When monoclinic Fe5 O6 (space group P2_1, no. 4) is calculated with r²SCAN+U, the bulk modulus K is 165 GPa.